compound & case & theory & remark & C_Q(¹⁷O) [MHz] \\
\hline
InGaZnO$_4$ with an amorphous structure & O atom (bonded to 2 In and 1 Ga; 3.77 Å from the defect) (the higher in coupling of 2 such) at interstitial H (charge +1; as a hydroxyl; nearest metals Ga at 2.3 Å, In at 2.7 Å, In at 2.8 Å, Ga at 2.8 Å and In at 3.0 Å) & LAK on r2SCAN geometries & such values missed their lab check; a learned potential made the glass & 5.47 \\